DFT results

Q: What does SevenNet-l3i5 (machine-learned potential) give for Nb substituting for Ta in TaB (space group Cmcm) (1 in 14)?
A: The energy of substitution is 0.04 eV.

Task: estimate the HSE result for a thin (10-11)-oriented layer of Co5Te6 (cobalt telluride) (about 11 Å thick, with sulfur in place of the outermost tellurium).
Answer: calculated band gap 0.00 eV